Calculated properties

* O vacancy with 2 added H atoms near the amorphous La2O3/amorphous SiO2 interface, 0.5 Å deep in a-La2O3, measured from interface 1: HSE06 (remark: one site in one model; shallow levels aren't counted; the passivant doesn't stay bonded at the defect; includes a wider rearrangement of the stack; its depth differs with its charge) most stable defect charge state with the Fermi energy at the amorphous La2O3 valence-band edge 4 e, stable defect charge for the Fermi level at the bottom of the conduction band of amorphous La2O3 0.00 e